Simulation summary

Formula & System & Functional & Remark & Result \\
\hline
V_O–H complex near the a-SiO$_{2}$/a-InGaZnO$_{4}$ interface, model 2 & depth in a-SiO$_{2}$ = 5.7 Å, relative to interface 1 & r2SCAN & one site in one model; shallow levels aren't counted; the passivant doesn't stay bonded at the defect; its depth differs with its charge & preferred charge state for a Fermi level at the valence band top of amorphous InGaZnO$_{4}$ 3 e; equilibrium defect charge in the n-type limit, E$_{F}$ = E$_{C}$ of amorphous InGaZnO$_{4}$ 1 e \\
AlN(0001)-2x2 (N adatoms, otherwise H-covered) & reaction C2H5* → C2H5(g) (desorption of a radical) at a surface N adatom, adjacent Al-H group, surface supercell of 1.00 nm² & ωB97M-V//r²SCAN+rVV10 & not checked against measurements & desorption energy 4.32 eV \\